{"formula": "α-cristobalite SiO2(101) with 4.9 single silanols per nm²", "case": "band of the O-H stretch of weakly hydrogen-bonded OH bonded to Si (the higher in wavenumber of 2 such; 2 modes per cell) at the reacting site before the step O-H* + SiMe3(NMe2) → O-SiMe3* + HNMe2, 1.6 nm² cell", "xc": "r2SCAN+rVV10", "remark": "such values missed their lab check in r2SCAN+rVV10; rough for a hydrogen-bonded group", "anharmonic wavenumber ν̃_anh (Morse approximation) [cm⁻¹]": 3582}